CuPt3O4 in Pm-3n | r2SCAN (remark: the magnetic order is undecided) | max. atomic moment: 0.11 μB | saturation magnetization: 0.02 T | abs(P(E_F)): 51 % | lowest energy among non-FM spin configurations, referenced to FM: 3 meV per magnetic atom
LiMn2S3 in Cmc21 | r2SCAN (remark: the magnetic order is undecided) | max. atomic moment: 3.85 μB | saturation magnetization: 0.00 T | abs(P(E_F)): 0.0 % | lowest energy among non-FM spin configurations, referenced to FM: -0.8 meV per magnetic atom